Calculated properties

Compound & System & Method & Remark & Intensity-weighted centroid of the harmonic frequencies [cm^-1] \\
\hline
α-cristobalite SiO2(101) with 4.9 single silanols per nm² & band of the bend of OH bonded to Si (mixed with the Si-O stretch of OH bonded to Si; the higher in wavenumber of 2 such; 2 modes per cell) at the reacting site after the step Zn-O-H* + HfCl4 → Zn-O-HfCl3* + HCl (earlier: ZnMe2 binds at O-H and loses Me as CH4, then H2O replaces the grafted group's Me with OH, releasing CH4), 1.6 nm² cell & r²SCAN+rVV10 & such values missed their lab check in r2SCAN+rVV10; the product may have lower forms & 972 \\